Calculated properties

compound & space group & case & theory & remark & result \\
\hline
5-atom W nucleus on low-cristobalite SiO$_{2}$(101) covered with 4.9 Si-CH$_{3}$ moieties per nm² & - & - & r2SCAN+rVV10 & this method missed its lab check; reactions weren't searched for, so a lower one may exist & energy of a form that breaks surface bonds, relative to the lowest intact form -1.45 eV \\
antipolar orthorhombic (Pbca) ZrO2 with N on 3.12% of the anion sites and compensating vacancies on 1.56% of the O sites & - & clamped to the polar phase's (001) plane at -2% biaxial strain, in its own lowest orientation, Zr32O61N2 cell & HSE06 on r2SCAN+rVV10 geometries & not checked against measurements & energy relative to the polar Pca21 film -32.9 meV per formula unit \\
Si(100)-(2×1), with one F on each dimer atom & - & Si atom (in C2H8NSi; bonded to 2 H and N, and to F of the surface) of reacted SiH3(NMe2) (split into C2H8FNSi (with F from the slab, with no bond to the surface) and H (on Si)), coverage 0.85 per nm² & PBEsol ΔSCF on r2SCAN+rVV10 geometries & not checked against measurements; other products may be lower & core-level Si 2p3/2 binding-energy shift (relative to Si bonded to 3 H and N in gaseous SiH3(NMe2)) 0.51 eV \\
orthorhombic SiTi & Pnma, #62 & vacancy-mediated manganese diffusion, on Ti's site, paired with a vacancy of Ti, axes b < c < a & optB86b-vdW on r2SCAN geometries & the same calculation in r2SCAN missed its lab check & activation energy of diffusion at a fixed vacancy concentration 2.84 eV \\
polar orthorhombic Hf$_{0.5}$Zr$_{0.5}$O$_{2}$(111) thin film (space group Pca2_1) with iridium (111) top and bottom electrodes shorted together & - & 6 cation planes thick, ordered alloy, fcc Ir strained to fit the film, abrupt single-domain model, polarization counted from cubic fluorite, with 1/2 O added for each outermost cation at its top interface, polarized away from the top interface & LDA on r2SCAN+rVV10 geometries & not checked against measurements & out-of-plane electric field in the film (negative if it opposes the polarization) -3.6 MV/cm \\
(001)-oriented polar orthorhombic ZrO$_{2}$ (space group Pca2_1) between short-circuited (110)-oriented molybdenum electrodes & - & 8 cation planes thick, bcc Mo strained to fit the film, abrupt single-domain model, polarization counted from cubic fluorite, with 1/2 O added for each outermost cation at its top interface, polarized away from the top interface & PBEsol with a finer k-mesh on r2SCAN+rVV10 geometries & not checked against measurements; includes any change in the interface's reconstruction & energy change from the stoichiometric interface (relative to O2 at 0 K, uncorrected) -3.98 eV per O added \\
the gas-phase dissociation SbH2(NEt2) → SbH(NEt2) + H & - & - & B2GP-PLYP-D3(BJ)//ωB97X-D3(BJ) & not checked against measurements & bond dissociation energy at 0 K 2.52 eV \\
SiCl4 adsorbed on Ru/Si-terminated CsCl-type RuSi(110) precovered with 3.1 PF3 per nm² & - & 0.97 nm² cell & RPBE//rev-vdW-DF2 & the same calculation in rev-vdW-DF2 missed its lab check on clean surfaces & adsorption energy (negative if bound) 0.30 eV; change in adsorption energy from the clean surface (positive if weaker) -0.10 eV \\
hydroxylated ($\bar{1}$11) surface of monoclinic HfO$_{2}$ with 2.3 terminal and 2.3 bridging OH groups per nm² & - & surface O atom (bonded to 3 Hf, and to Hf of the adsorbate; 1.4 Å below the adsorbate-free surface's top heavy atom) beside the adsorbed product of the step O-HfBr3* + H2O → O-HfBr2(OH)* + HBr (earlier: HfBr4 binds at O-H and loses Br as HBr), coverage 0.76 per nm² & r2SCAN ΔSCF on r2SCAN+rVV10 geometries & its lab check passed, but had no case like this; the product may have lower forms & core-level O 1s binding energy (from the vacuum level of the adsorbate-free surface, calibrated to one measured line) 535.08 eV; core-level O 1s binding-energy shift (relative to the substrate's own line) -0.12 eV; initial-state part of the O 1s shift (relative to the substrate's own line) -0.14 eV; final-state (screening) part of the O 1s shift (relative to the substrate's own line) 0.02 eV \\
a-InGaZnO (In:Ga:Zn = 4:1:1) & - & O atom (bonded to 2 In and 1 Ga; 2.85 Å from the defect) at an O vacancy holding two H (charge +2; as one H on metal and a hydroxyl; the missing O was bonded to 3 In and 1 Zn; nearest metals In at 2.1 Å, In at 2.3 Å, Zn at 2.3 Å, In at 2.6 Å and Ga at 3.3 Å) & LAK on r2SCAN geometries & such values missed their lab check; a learned potential made the glass & quadrupole coupling C_Q of ¹⁷O 2.78 MHz \\
bare non-crystalline Al$_{2}$O$_{3}$ & - & Cl atom (bonded to Al, and to Al of the surface; Cl-Al 2.61 Å, Cl-surface Al 2.18 Å) of intact adsorbed AlCl3, coverage 0.90 per nm² & r2SCAN on r2SCAN+rVV10 geometries & one small patch, and a learned potential made the glass; partly dissociated, with a bond stretched by over 18%; a bond of the surface opens & Bader charge of Cl (ground state) -0.81 e; Bader charge of Cl (with the core hole, counting its charge) 0.00 e; adsorbate's gain of Bader electrons with the core hole (which overstates the charge transfer) 0.15 \\
hydroxyl-covered hexagonal La$_{2}$O$_{3}$(0001) bearing 10.0 OH groups per square nanometer & - & surface O atom (bonded to H and 2 La, and to Al of the adsorbate; donating an H bond to O; 0.2 Å above the adsorbate-free surface's top heavy atom) beside the adsorbed product of the step O-H* + AlEt3 → O-AlEt2* + C2H6, coverage 0.83 per nm² & r2SCAN ΔSCF on r2SCAN+rVV10 geometries & its lab check passed, but had no case like this; one of several forms of this termination; the surface is metastable, as it has a lower form; the substrate's O line converged slowly; the product may have lower forms; a little less sure, as it converged slowly & core-level O 1s binding-energy shift (relative to the substrate's own line) 3.00 eV; final-state (screening) part of the O 1s shift (relative to the substrate's own line) 1.48 eV \\
reaction H2* → 2 H* on Al-terminated γ-TiAl(110) precovered with 7.3 I per nm² & - & 1.37 nm² cell & r2SCAN+rVV10//rev-vdW-DF2 & the same calculation in rev-vdW-DF2 missed its lab check on clean surfaces' barriers; the surface itself rearranges; counts from the reactant's rearranged layer; the search may have missed a lower arrangement of the layer; may include a further rebuilding of the surface; the saddle is mainly another motion than the bond's breaking; the slab's lower magnetic state isn't used & energy of the transition state relative to the gas-phase reactant 0.76 eV \\
ZnTe (F-43m) at a substitutional Na doping level of 2.8×10²⁰ cm⁻³ (Zn-site dopant fraction x = 1.56%) & - & periodic array of neutral dopants, at the undoped r2SCAN+rVV10 lattice, no spin-orbit coupling & LAK on r2SCAN geometries & not checked against measurements & energy of the conduction valley at L relative to the band edge (undoped host) 0.255 eV; change on doping in the energy of the conduction valley at L relative to the band edge 0.002 eV \\
Ti replacing Cu at the Σ5 [001](310) symmetrical tilt boundary of fcc Cu & - & one Ti atom per 0.20 nm² of boundary, pulled along its normal at 0 K with the lateral lattice held, 40-site bicrystal 3.6 Å across at its narrowest with boundaries 12 Å apart, strain counted from the clean bicrystal's length & r2SCAN & - & distance between the Cu-Ti neighbours that the load stretches most (at 0% strain) 2.91 Å; radius of the largest void, to the nearest nucleus (at 0% strain) 2.0 Å \\
fluorinated monoclinic ZrO2(001), with 7.5 bridging F per nm² & - & etch step HF(g) → F (on 1 Zr) + H (on 1 O) (HF splitting its H-F bond, starting over Zr and O), 1.07 nm² cell & r2SCAN+rVV10 & not checked against measurements; no saddle was found & activation barrier (from the start of the path) 0.00 eV \\
a-InGaZnO$_{4}$ with 6.9 surface OH sites per nm² & - & band of the Ga-O stretch of OH bonded to Ga (the lower in wavenumber of 2 such; one mode per cell) at the reacting site before the step O-H* + O-ZnEt* → (O)2Zn* + C2H6 (earlier: ZnEt2 binds at O-H and loses Et as C2H6), 1.2 nm² cell & rev-vdW-DF2 & one small patch, and a learned potential made the glass & mean length of the stretching bonds 1.839 Å \\
CHCCHCO* on Rh(100) & - & - & r2SCAN+rVV10//rev-vdW-DF2 & the same calculation in rev-vdW-DF2 missed its lab check on binding energies & harmonic free energy of adsorption at 10 Pa (200 °C) -3.55 eV; harmonic free energy of adsorption at 10 Pa (300 °C) -3.25 eV; harmonic free energy of adsorption at 10 Pa (400 °C) -2.94 eV \\
pristine Ru(0001) & - & band of the antisymmetric C-H stretch of CH3 bonded to Ru and Si (2 modes per cell) at the reacting site before the step SiMe3* → SiMe2* + Me* (earlier: SiMe3(NMe2) dissociates at its bond to NMe2), 1.0 nm² cell & PBEsol & not checked against measurements & infrared intensity (per cell, field normal to the surface) 0.0 km/mol \\
amorphous In-Ga-Zn oxide (In:Ga:Zn = 1:4:1) & - & Ga atom (bonded to 3 O and 1 H; to 4 O without the defect; 1.77 Å from the defect) at an O vacancy holding one H (charge +1; as H on metal; the missing O was bonded to 3 Ga; nearest metals Ga at 1.8 Å, Ga at 2.0 Å, Ga at 2.5 Å, Ga at 3.4 Å and In at 3.6 Å) & LAK on r2SCAN geometries & such values missed their lab check; a learned potential made the glass & quadrupole coupling C_Q of ⁷¹Ga 27.1 MHz \\
cubic AlCo & Pm$\bar{3}$m, #221 & under a constant hydrostatic pressure of 8 GPa, in tension along [111], other stresses relaxed, stress and strain counted from the hydrostatic state & r2SCAN & run without spin, though a magnetic state lies lower at the highest stress & transverse strain (along [1-10], at 30% tensile strain) -5.7 %; transverse strain (along [1-10], at 32.5% tensile strain) -6.2 % \\
amorphous In-Zn oxide (In:Zn = 5:1) & - & In atom (bonded to 5 O; 2.84 Å from the defect) at interstitial H (charge +1; as a hydroxyl; nearest metals In at 2.6 Å, In at 2.7 Å, In at 2.7 Å, In at 2.8 Å and In at 2.8 Å) & LAK on r2SCAN geometries & such values missed their lab check, which had only other elements; a learned potential made the glass & quadrupole coupling C_Q of ¹¹⁵In -197 MHz \\
a-In-Ga-O (cation ratio In:Ga = 1:2) & - & O atom (bonded to 1 In and 2 Ga at 1.88 to 2.26 Å), defect-free, quenched sample 7 & r2SCAN with semicore states & such values missed their lab check; a learned potential made the glass; the sign means little, as η is near 1 & quadrupole coupling C_Q of ¹⁷O -4.36 MHz \\
cubic Sc2O3 & Ia-3 & vacancy of O, net spin 0 μB at charge +2 and 1 μB at charge +1 & HISS & such barriers missed their lab check, and real ones can be far lower & classical capture barrier from the configuration-coordinate curves (electron capture at charge +2) 0.47 eV; Marcus capture barrier (electron capture at charge +2) 0.42 eV; classical capture barrier from the configuration-coordinate curves (hole capture at charge +1) 1.81 eV; Marcus capture barrier (hole capture at charge +1) 1.61 eV \\
bilayer of GaSe-type GaInS2 (S-Ga-In-S from the bottom) in AbbA BaaB stacking & - & sites lettered from the bottom, anions in capitals & rev-vdW-DF2 & not checked against measurements & valence band maximum relative to the vacuum above -6.559 eV; conduction band minimum relative to the vacuum above -5.219 eV \\
dissociative (e,2e) ionization of gas-phase Hf(GeH$_{3}$)Cl$_{3}$ to GeH$_{3}$⁺ and neutral HfCl$_{3}$ & - & - & CCSD(T)//ωB97X-D3(BJ) & not checked against measurements & thermochemical threshold energy at 0 K 10.63 eV \\
gaseous AlH2(NHtBu) & - & name: (tert-butylamido)dihydridoaluminium & G0W0@ωB97X-D3(BJ)//ωB97X-D3(BJ) & not checked against measurements & binding energy of occupied level 8 (counted from the highest, with levels of like energy grouped) 14.0 eV; binding energy of occupied level 9 (counted from the highest, with levels of like energy grouped) 14.7 eV; binding energy of occupied level 10 (counted from the highest, with levels of like energy grouped) 15.3 eV; binding energy of occupied level 11 (counted from the highest, with levels of like energy grouped) 15.7 eV; binding energy of occupied level 12 (counted from the highest, with levels of like energy grouped) 16.2 eV; binding energy of occupied level 13 (counted from the highest, with levels of like energy grouped) 18.5 eV \\
InAlP2 (P-4m2) with C on 6.25% of the In sites (6.8×10²⁰ cm⁻³) & - & ordered alloy, periodic array of neutral dopants, at the undoped r2SCAN lattice, site symmetry m, no spin-orbit coupling & TASK on r2SCAN geometries & not checked against measurements; another form is close in energy, and other methods may prefer it & energy of the conduction valley at 0.21 of the way from Γ to Z relative to the band edge (undoped host) 0.113 eV; energy of the conduction valley at R relative to the band edge (undoped host) 0.117 eV; change on doping in the energy of the conduction valley at R relative to the band edge -0.308 eV \\
amorphous Ga-Zn oxide (Ga:Zn = 1:2) & - & Ga atom (neighbours O at 1.83, 1.89 and 1.93 Å; nearest metal Zn at 2.74 Å; 2.14 Å from the defect) with the most spin in its sphere at an O vacancy holding one H (charge 0; as H on metal; the missing O was bonded to 2 Ga and 1 Zn; nearest metals Zn at 1.7 Å, Ga at 2.1 Å, Ga at 2.1 Å, Ga at 3.4 Å and Zn at 3.4 Å) & LAK on r2SCAN geometries & not checked against measurements; a learned potential made the glass; it may ionize in a larger cell; the isotropic part lacks core polarization; this form is never the stable one in HSE06 & isotropic ⁶⁹Ga hyperfine coupling 3380 MHz; principal ⁶⁹Ga hyperfine value (smallest in size) 3302 MHz; principal ⁶⁹Ga hyperfine value (middle in size) 3303 MHz; principal ⁶⁹Ga hyperfine value (largest in size) 3534 MHz \\
interstitial O near the SiO$_{2}$/4H-SiC interfaces on both polar faces & - & 0.4 Å into the amorphous SiO2 from interface 2, the C face, (000-1), of 4H-SiC against SiO2, bonded to 1 C + 1 Si at charge +1, bonded to 3 Si at charge -2 & HISS & one site in one model; a metastable level in HSE06; the same calculation in HSE06 missed its lab check & transition level above valence band of 4H-SiC (-1/-2) 3.25 eV \\
H interstitial near the amorphous HfO$_{2}$/monolayer WS$_{2}$ interface & - & 4.3 Å into the amorphous HfO2 from interface 1, bonded to 1 Hf + 1 O at charge +1, bonded to 2 Hf at charge -1 & TASK & one site in one model; one charge is only metastable; its depth differs with its charge; the same calculation in HSE06 missed its lab check & transition level above valence band of monolayer WS2 (+1/-1) 2.27 eV \\
a-In-Ga-O (cation ratio In:Ga = 2:1) & - & O atom (bonded to 2 In and 1 Ga; 3.29 Å from the defect) at an O vacancy (charge 0; the missing O was bonded to 4 In; nearest metals In at 1.6 Å, In at 2.2 Å, In at 2.2 Å, In at 2.6 Å and In at 3.6 Å) & r2SCAN & such values missed their lab check; a learned potential made the glass & quadrupole coupling C_Q of ¹⁷O 5.33 MHz; field-gradient asymmetry η 0.34 \\